At the MACE-MPA-0 (machine-learned potential) level, barium thioaluminate (space group #40) shows a formation energy from the elements of -1.43 eV per atom.